Simulation summary

At the DFT-r2SCAN level, Cd4Zn4Se3Te5 (space group Pm, No. 6) shows a mean electron mass of 0.10 m_e.

According to rev-vdW-DF2, the neutral tantalum vacancy (V_Ta) in HfTaSe4 (space group P-3m1, No. 164) (calculated in a cell of 24 atoms) has a density of states within about 0.4 eV of the Fermi level of 0.363 states/eV per atom.

According to DFT-PBE, a (100) film of HfO2 (around 8 angstroms thick, outermost oxygen swapped out for selenium) has an electron affinity of 4.79 eV.

At the DFT-PBEsol level, Si4GeC3 (space group P-43m, No. 215) (remark: doubtful) shows a density of states within about 0.4 eV of the Fermi level of 0.112 states/eV per atom.

At the DFT-PBEsol level, the (101) surface of KFe2As2 (space group I4/mmm) (3.6 Å film) shows a work function of 4.36 eV.

At the DFT (LDA) level, a sheet of WSTe (space group R3m, No. 160) (2 ML) (remark: doubtful) shows an ionization energy of 5.94 eV.

At the HSE03 level, a sheet of ordered AlTe0.5Se0.5 (remark: doubtful) shows an ionization energy of 5.91 eV.

At the DFT (LDA) level, SnSSe (space group P63mc, No. 186) shows a calculated smallest direct gap of 0.752 eV.

At the PBE+D3(BJ) level, a sheet of Zn2PI (space group R3m) (2 layers) shows a calculated band gap of 1.04 eV.

According to DFT-PBEsol, the (11-20) surface of Ni2AsBi (space group P-6m2) (3.8 Å film) has a density of states within about 0.2 eV of the Fermi level of 0.582 states/eV per atom.

At the MACE-MPA-0 (machine-learned potential) level, the neutral zinc vacancy (V_Zn) in Na2Zn2O3 (space group P21/c, No. 14) (28-site supercell, all Δμ = 0 relative to the elemental phases) shows a defect formation energy of 4.05 eV.

According to DFT-PBEsol, the (010) face of ordered Ta0.5Nb0.5P (space group Pc, No. 7) (9.4 Å thick film) has a work function of 4.04 eV.

At the SevenNet-l3i5 (machine-learned potential) level, the (010) face of BaSrCuO3 (space group Imm2, No. 44) (4.0 Å thick film) shows a surface energy of 0.60 J/m2.

According to MACE-MPA-0 (machine-learned potential), cadmium-site copper (Cu_Cd) in Sc2CdS4 (space group I41/amd, No. 141) (sublattice concentration 1/4) has a substitution energy of 0.87 eV.

According to DFT-PBE, the (001) face of InGaAlN3 (space group P21, No. 4) (4.9 Å thick film) has an electron affinity of 4.41 eV.

At the DFT-r2SCAN level, the (111) face of Cu3Au-type HfIr3 (4.5 Å thick film) shows a work function of 4.55 eV.